DFT results

Zr$_2$SeTe$_3$ (#156), -2.4% uniaxial deformation along [1-100]; rVV10; mean transverse strain 0.727 %
WVN2 (P63/mmc), +3.6% uniaxial strain along [11-20]; DFT (PBE); mean transverse strain -0.673 %
Si5Ge3Sn2 (R3m), -1.2% uniaxial strain along [0001]; r2SCAN meta-GGA; mean transverse strain 0.216 %
Ba6ZrSnO2 (P4/mmm), +3% uniaxial strain along [001]; DFT-LDA; mean transverse strain -0.675 %
Al$_3$NO$_3$ (#166), +1% uniaxial deformation along [0001]; DFT (PBEsol); mean transverse strain -0.166 %
T′-La2CuO4 (I4/mmm), +3.6% uniaxial strain along [110]; DFT (PBEsol) (remark: doubtful); mean transverse strain -0.859 %
InGa$_3$Te$_4$ (#156), -2% uniaxial deformation along [1-100]; PBE+D3(BJ); mean transverse strain 0.514 %
Ge$_2$As$_2$Te$_5$ (#164), +1% uniaxial deformation along [11-20]; rev-vdW-DF2; mean transverse strain -0.316 %
AlB5N6 (R32), +0.8% uniaxial strain along [11-20]; PBE+D3(BJ); mean transverse strain -0.138 %
Bi$_2$CoNiO$_6$ (#99), +2% uniaxial deformation along [001]; rev-vdW-DF2; mean transverse strain -0.409 %
Ba$_2$BiTaO$_6$ (#87), -1.2% uniaxial deformation along [001]; DFT-LDA; mean transverse strain 0.366 %
NbW$_2$Mo$_3$S$_6$Se$_6$ (#189), +1.5% uniaxial deformation along [0001]; rev-vdW-DF2; mean transverse strain -0.069 %
C40 chromium disilicide, +1.2% uniaxial deformation along [0001]; DFT (PBEsol); mean transverse strain -0.258 %
ScInN$_2$ (#123), +0.5% uniaxial deformation along [110]; r2SCAN meta-GGA; mean transverse strain -0.139 %
3R-MoS2 (R3m), +1% uniaxial strain along [0001]; PBE+D3(BJ); mean transverse strain -0.050 %
MnFe3Ni4 (I4/mmm), +1% uniaxial strain along [001]; DFT (PBE); mean transverse strain -0.571 %
LaMn$_2$Li$_3$ (#191), +1.2% uniaxial deformation along [1-100]; DFT (PBEsol); mean transverse strain -0.352 %
Ga$_5$P$_3$As$_2$ (#160), -0.5% uniaxial deformation along [0001]; DFT (PBEsol); mean transverse strain 0.093 %
Ga5AlP4As2 (P3m1), +0.8% uniaxial strain along [11-20]; DFT (PBE); mean transverse strain -0.167 %
wurtzite magnesium telluride (#186), +1% uniaxial deformation along [1-100]; DFT (PBEsol); mean transverse strain -0.357 %
GeBiSb3Te7 (P3m1), -1.6% uniaxial strain along [1-100]; rev-vdW-DF2; mean transverse strain 0.527 %
CaCu5-type LaCo$_5$ (#191), -1% uniaxial deformation along [1-100]; DFT (PBEsol); mean transverse strain 0.390 %
palmierite-type Sr$_3$P$_2$O$_8$, -1% uniaxial deformation along [11-20]; r2SCAN meta-GGA; mean transverse strain 0.280 %
Fe$_5$Co$_2$Pt$_2$Ni (#123), +1% uniaxial deformation along [110]; DFT (PBEsol); mean transverse strain -0.325 %
CdHgS2 (P3m1), -2% uniaxial strain along [11-20]; DFT (PBEsol); mean transverse strain 0.732 %
Ba$_2$ZrTiO$_6$ (#123), -1.6% uniaxial deformation along [001]; DFT (PBE); mean transverse strain 0.392 %
Bi$_2$RuFeO$_6$ (#146), +0.8% uniaxial deformation along [0001]; DFT (PBE); mean transverse strain -0.180 %
MgTaNbO$_6$ (#113), -2.4% uniaxial deformation along [001]; r2SCAN meta-GGA; mean transverse strain 0.723 %
GeSiCSn (P3m1), -0.8% uniaxial strain along [11-20]; DFT (PBE); mean transverse strain 0.155 %
TiMoAl$_6$ (#123), +1% uniaxial deformation along [001]; DFT (PBE); mean transverse strain -0.159 %
scheelite-type strontium molybdate(VI) (#88), +2% uniaxial deformation along [001]; DFT (PBE); mean transverse strain -0.492 %
WMoSe$_3$Te (#156), -1.5% uniaxial deformation along [11-20]; rev-vdW-DF2; mean transverse strain 0.280 %